Task: estimate the r²SCAN+rVV10 result for a neutral N atom on Sb's site in clean GaSb (110) (periodic surface cell, 1.58 nm²).
Answer: top-layer N Bader charge -1.53 e, second-layer N Bader charge -1.51 e, Bader charge of the N atom in the third atomic layer -1.48 e, atoms-in-molecules charge of N, fourth atomic layer -1.48 e and net Bader charge on the N atom in the sixth atomic layer -1.48 e